crystal & space group & method & calculated band gap [eV] \\
\hline
ZnAg2SiTe4 & I-42m & HSE06 & 1.0 \\